DFT results

(NH4)2PtCl6 [Fm-3m], (210) surface by r2SCAN+rVV10 -> specific surface energy 0.27 J m⁻²